LDA predicts that a (110) slab of InRuScZr (space group P4mm) (t_film = 9.1 Å) has a work function of 4.21 eV.

r²SCAN predicts that a neutral Ag monovacancy (V_Ag) in ordered ZrPdAgIn₀.₅Al₀.₅ (space group P4̄m2) (supercell of 32 atoms) has a density of states within about 0.4 eV of the Fermi level of 0.443 states/eV per atom.

r²SCAN predicts that a (001) slab of cobalt tellurite (space group Pnma) (t_film = 5.3 Å) (remark: not the ground state) has a surface energy of 0.39 J/m².

r²SCAN predicts that In incorporated on the Al sublattice (In_Al) in cubic titanium trialuminide (substituted fraction x = 1/24) has a lattice constant a of 3.975 Å, a mean distance from the doped site to its 12 nearest neighbours of 2.864 Å and a change in volume per atom of 1.416 %.